DFT results

Nb_4/Si(100)-p(2×2), clean, asymmetric dimers, lowest-energy structure found, unreacted with the surface by GGA-PBEsol (remark: the same calculation in r2SCAN+rVV10 missed its lab check; an atom lies within the surface; may include a change of the surface itself; rests on an intact structure that is metastable against reacting with the surface; a cluster fell apart in this method; the flat form isn't level) => dissociation energy into adsorbed 2-atom and 2-atom clusters 2.31 eV
β-Si₃N₄(0001) with 6.0 Si-H and 6.0 NH per 100 Å², etch step (*N)2(*NH)SiH + HF(g) + HF(g) → (*N)(*NH)SiHF + *NH + HF(g) (HF breaking the Si-N back bond (to *N), with a second HF as the proton's relay), supercell cross-section 1.50 nm² by HSE06-D3(BJ)//r2SCAN+rVV10 => theoretical thin-slab bandgap (before the etch step, surface states included) 4.92 eV, E_HOMO − E_vac of the slab before reaction -5.74 eV, energy of the lowest unoccupied state of the initial slab, referenced to vacuum -0.82 eV, theoretical thin-slab band gap including surface states after the reaction step and removal of any gaseous product 4.95 eV, E_HOMO of the reacted slab (E_vac = 0, any gas product removed) -5.80 eV, E_LUMO − E_vac of the slab (after the step, any gaseous product desorbed) -0.86 eV